Calculated properties

Compound	Symmetry	Case	Method	Remark	Binding energy E$_b$ (positive values indicate an attractive interaction) [eV]
ruthenium metal (Ru)	P6$_3$/mmc	Cu_Ru + B_i defect complex, 96-site supercell, 3.31 Å apart, sharing 3 host neighbours, B beside 6 Ru	PBEsol on rescaled r2SCAN geometries	not checked against measurements	0.114
molybdenum (Mo)	Im$\bar{3}$m	Si_Mo + H_i defect complex, 108-site supercell, 2.89 Å apart, sharing 2 host neighbours, H beside 4 Mo	RPBE on rescaled r2SCAN geometries	not checked against measurements	0.039